Simulation summary

Q: What does DFT-LDA give for SnCN2H5IBr2 (space group #6)?
A: The mean distance from I to its 5 nearest neighbours is 2.863 Å and the mean distance from Br to its 5 nearest neighbours is 2.962 Å.

Task: estimate the DFT (PBEsol) result for ordered Ag5PS4I1.5Cl0.5 (space group #8).
Answer: mean distance from I to its 5 nearest neighbours 2.939 Å and mean distance from Cl to its 5 nearest neighbours 2.899 Å